Calculated properties

C<sub>12</sub>H<sub>11</sub>FeNO<sub>5</sub>S (P-1, #2)
functional: r²SCAN + SOC
spin-splitting energy ΔE (VB): 0.00 meV
spin-splitting coefficient α<sub>VB</sub>: 0.00 eV Å
conduction-electron spin splitting: 0.00 meV
spin-splitting parameter α of the conduction band: 0.00 eV Å

PdBe4Al (F-43m)
functional: r²SCAN
minimum Be–Be interatomic distance: 2.18 Å
NN Pd–Be separation: 2.56 Å
NN Be–Al separation: 2.57 Å